Calculated properties

InAlPSb (Pmc2<sub>1</sub>, No. 26), neutral Sb-on-In antisite defect, 32-atom cell by MGGAC → calculated largest energy gap near the Fermi level 0.812 eV, calculated E<sub>LUMO</sub> − E<sub>HOMO</sub> 0.812 eV